Simulation summary

1. Ir₂CaAs₂ (I4/mmm, #139): GGA-PBEsol lowest optical phonon at the zone centre (negative if imaginary) 91.24 cm⁻¹
2. MgCdZnO3 (P3m1), -0.5% biaxial strain in the (0001) plane: GGA-PBEsol lowest optical phonon at the zone centre (negative if imaginary) 30.48 cm⁻¹
3. B₂NAs (P4̄m2, #115), under biaxial strain of -0.5% in the (110) plane: GFN1-xTB (tight binding) lowest optical phonon at the zone centre (negative if imaginary) 309.3 cm⁻¹
4. wurtzite SiGe (P6₃mc, #186), under biaxial strain of +2.4% in the (0001) plane: MACE-MPA-0 (machine-learned potential) lowest optical phonon at the zone centre (negative if imaginary) 91.85 cm⁻¹